Simulation summary

With r2SCAN, we obtain for Pd5Ga7 (space group R-3m) a formation energy of -0.53 eV/atom.